Computed values

We ran HSE06 on hafnium on the aluminum site next to lanthanum on the aluminum site in α-aluminum oxide (R3̄c, rhombohedral) (charge +2, spin 1/2, about C1 symmetry, nucleus: Al with 6 O at 1.77 to 2.23 Å, 2.23 Å from the atom with the most spin) (remark: the isotropic part lacks core polarization) and found that its smallest-magnitude principal value of the ²⁷Al hyperfine tensor is -19.2 MHz, its intermediate-magnitude principal value of the ²⁷Al hyperfine tensor is -20.0 MHz and its principal ²⁷Al hyperfine coupling of largest magnitude is -20.6 MHz. We ran HSE06 on molybdenum on the aluminum site in w-aluminum nitride (charge 0, spin 1/2, about Cs symmetry, nucleus: Al with 4 N at 1.88 to 1.89 Å, 3.13 Å from the atom with the most spin, mean of 2 alike) (remark: the ground state is unsure; the isotropic part lacks core polarization) and found that its smallest-magnitude principal value of the ²⁷Al hyperfine tensor is 14.9 MHz, its intermediate-magnitude principal value of the ²⁷Al hyperfine tensor is 15.2 MHz and its principal ²⁷Al hyperfine coupling of largest magnitude is 19.7 MHz.